r2SCAN+SOC run on Ba2Mg3Al [R-3m] finished: calculated band gap = 0.00 eV
r2SCAN0 run on HgBiOSe [C2] finished: calculated band gap = 2.38 eV
PBEsol0 run on LiTlZrF6 [P312] finished: calculated band gap = 7.53 eV
r2SCAN run on SrZn2F6 [P-31m] finished: calculated band gap = 5.37 eV
r2SCAN run on LiTaSe3 [R3c] finished: calculated band gap = 0.97 eV
r2SCAN+D4 run on AgSeO3 [P21/m], +3% (001) biaxial strain finished: calculated band gap = 0.96 eV
MN15 run on BaPb3S4 [Cmmm] finished: calculated band gap = 2.71 eV
AM05 run on MgPb4SSe4 [R3m] finished: calculated band gap = 0.81 eV
HSE06 run on Ge3TiO8 [Pmmm] finished: calculated band gap = 3.04 eV
M05-2X run on CaGa2SiN4 [I-42m] finished: calculated band gap = 6.36 eV
HSE06 run on Ti3Nb2Zn [Cmmm] finished: calculated band gap = 0.00 eV
PBE0 run on PbHg4Se2Te3 [R3m] finished: calculated band gap = 0.52 eV
ωB97X run on BaLa2S4 [Fd-3m] finished: calculated band gap = 7.97 eV
MS-PBEl run on BaBiPO6 [P312] finished: calculated band gap = 1.57 eV
HSE06 run on CaSe3 [Pc] finished: calculated band gap = 1.19 eV
PBEsol run on Hg3BeSe2Te2 [Pmm2] finished: calculated band gap = 0.00 eV